| Formula | Space group | System | Theory | Remark | net magnetization [μB/atom] | expt. |
|---|---|---|---|---|---|---|
| RuCo | Cmme | at the lattice parameters of CoFe | LAK | - | 1.60 | - |
| iron monosilicide (FeSi) | C2/m | - | DFT-HSE06 | - | 1.01 | FeSi (phase not stated): saturation moment per atom 0.1 μB (5 K, disordered alloy, per Fe atom, magnetisation measurements) |
| NiO | R-3m | +1.2% biaxial strain in the (11-20) plane | WC | - | 0.00 | - |
| VAgOF4 | P21/c | - | PBE+U | - | 0.00 | - |
| Fe2YLaO6 | R32 | - | DFT-PBE | - | 0.62 | - |
| rutile vanadium(IV) oxide | - | - | RPBE | - | 0.33 | - |
| InRuCe2O6 | P4/mmm | - | DFT (LDA) | doubtful | 0.12 | - |
| monoclinic MnSb2S4 | C2/m | +0.75% biaxial strain in the (001) plane | DFT (LDA) | - | 0.71 | - |